First-principles data

With GGA-PBE, we obtain for WSTe (P-6m2, hexagonal) (remark: doubtful: it includes the strain energy of another functional's geometry) a formation enthalpy of -0.32 eV/atom.
Calculations on In2Ga3AlN6 (Pm, monoclinic) with GGA-PBE yield a directionally averaged hole effective mass (harmonic mean) of 0.283 mₑ.
With r2SCAN+rVV10, we obtain for ScGaO3 (R32) a calculated lowest direct band-gap energy E_dir of 4.562 eV.
Calculations on VCr2O6 (Cmmm) with GGA-PBE (remark: doubtful: it includes the strain energy of another functional's geometry) yield a formation enthalpy of -2.15 eV/atom.
Calculations on 24R-silicon carbide (+0.8% biaxial strain in the (10-10) plane) with GGA-PBE yield a strain energy of 2.164 meV/atom and an average in-plane normal stress (+ tensile, − compressive) of 4.155 GPa.
Calculations on La2ScAlO6 (R-3, rhombohedral) (-1.6% biaxial strain in the (0001) plane) with HSEsol yield a calculated energy band gap of 6.03 eV.
Calculations on ordered AlTe0.5Se0.25S0.25 (P3m1, trigonal) with PBE+D3 yield a directionally averaged hole effective mass (harmonic mean) of 0.333 mₑ.
Calculations on Y2PtSnO6 (R-3, rhombohedral) (on the lattice of La2PtSnO6) with GGA-PBEsol yield a DOS within ~0.2 eV of E_F of 0.642 states/eV per atom.
With GGA-PBEsol, we obtain for LiCu4PAs2 (P4/mmm) (at 8 GPa) a V/N of 16.3 Å3/atom.
Calculations on ordered Sn0.5Ge0.5O2 (I-4m2, tetragonal) with PET-OMAD-S (machine-learned potential) yield a V/N of 12.1 Å3/atom.
Calculations on Ag2CeAs2 (P-3m1, trigonal) (-0.5% biaxial strain in the (10-10) plane) with PET-OMat-S+D3(BJ) (machine-learned potential) (remark: without LO-TO splitting) yield a highest phonon wavenumber at q = 0 (without LO–TO splitting) of 191 cm-1.
With PET-MAD-S 1.6+D3(BJ) (machine-learned potential), we obtain for SrPbAsBr (Pmm2, orthorhombic) a frequency of the lowest Γ-point optical mode (negative values denote imaginary frequencies) of -34.30 cm-1.
Calculations on Sr2YNi3O8 (P4/mmm) with r2SCAN meta-GGA yield a calculated E_g sampled on the k-grid (possibly larger than the full-zone gap, set to 0 when less than 0.1 eV) of 0.00 eV.
With MEAM (force field), we obtain for MnFeNi6 (Cmmm) a frequency of the lowest Γ-point optical mode (negative values denote imaginary frequencies) of 141.1 cm-1.
Calculations on BaFeO3 (P63/mmc, hexagonal) (+6.75% shear strain between [1-100] and [11-20]) with GGA-PBEsol yield a mean nearest-neighbour distance of 2.048 Å, a smallest first-neighbour distance of barium of 2.730 Å and a first-shell Ba bond distance (max.) of 3.034 Å.
Calculations on TiNb3Co4 (P4/mmm, tetragonal) with GGA-PBE yield a unit-cell parameter a of 6.119 Å, a lattice parameter c of 3.045 Å, a calculated density of 8.190 g cm⁻³, a mean nearest-neighbour distance of 2.618 Å, a smallest first-neighbour distance of niobium of 2.646 Å and a first-shell Nb bond distance (max.) of 3.059 Å.
Calculations on YScInN3 (I4mm) (-2% biaxial strain in the (100) plane) with MACE-MPA-0 (machine-learned potential) yield a V/N of 12.9 Å3/atom.
With PW91, we obtain for zincblende Sn0.5Ge0.5 (remark: doubtful) a DOS within ~0.2 eV of E_F of 0.060 states/eV per atom.
Calculations on YScF6 (P-3m1, trigonal) with mBJ (remark: doubtful) yield a directionally averaged hole effective mass (harmonic mean) of 3.140 mₑ.
With GGA-PBEsol, we obtain for NbZrO4 (Pmn21, orthorhombic) a V/N of 12.2 Å3/atom.
Calculations on GdGa2AlO6 (R3) (+1.5% uniaxial strain along [0001]) with GGA-PBEsol yield a maximum spin magnetic moment on a single atom of 6.780 Bohr magnetons, a strain energy of 1.449 meV/atom and a σ_uniaxial (tensile > 0) of 3.296 GPa.
Calculations on ScInN2 (P2/m) with GGA-PBEsol yield a V/N of 11.8 Å3/atom.
With DFT-LDA, we obtain for SiGe (P63/mmc) a bulk modulus B_0 of 86 GPa.
Calculations on ordered Si0.5Ge0.5NF (Cmmm, orthorhombic) with r2SCAN+D3(BJ) (remark: doubtful: it includes the strain energy of another functional's geometry) yield a formation enthalpy of -1.23 eV/atom.
Calculations on MgLaAlO4 (I4mm, tetragonal) with GGA-PBE yield a calculated energy band gap of 2.36 eV.
With PBEsol0, we obtain for wurtzite indium antimonide (at 3 GPa) a calculated lowest direct band-gap energy E_dir of 0.878 eV. Experiment gives InSb (sphalerite, F-43m) at ambient pressure a band gap of 0.18 eV (at Γ).
With r2SCAN meta-GGA, we obtain for ruthenium (Fm-3m, cubic) a DOS within ~0.2 eV of E_F of 1.004 states/eV per atom and a mean Fermi speed of 7.213 10⁵ m/s.
Calculations on CuAlCr4S8 (F-43m, cubic) (-1.5% biaxial strain in the (001) plane) with GGA-PBE yield a net spin moment of 0.85 μ_B/atom.
With GGA-PBEsol, we obtain for GaIn2BN4 (Pm, monoclinic) a formation enthalpy of -0.19 eV/atom.
Calculations on κ-carbide Fe3AlC with PET-OMat-S (machine-learned potential) yield a formation enthalpy of -0.20 eV/atom.
Calculations on HgZn2Sn (F-43m) (at 1 GPa) with GGA-PBEsol yield a DOS within ~0.2 eV of E_F of 0.380 states/eV per atom and a mean Fermi speed of 11.48 10⁵ m/s.
With HSE03, we obtain for a 2D slab of W2MoS6 (+4.8% uniaxial strain along a shortest lattice vector) a calculated lowest direct band-gap energy E_dir of 1.987 eV.